Computed values

- SiI2OC(CH3)(CHC(CH3)(O)) adsorbed on Ru/Si-terminated CsCl-type RuSi(110): rev-vdW-DF2 O-Si bond length within the adsorbate 1.70 Å, longest Si-I bond length within the adsorbate 2.64 Å
- SiHOC(CH3)(CHC(CH3)(O)) adsorbed on Rh(211): rev-vdW-DF2 (remark: a bond is so stretched that an adsorbate may be little more than its pieces; some starts fell apart, so it may be short-lived) O-Si bond length within the adsorbate 1.70 Å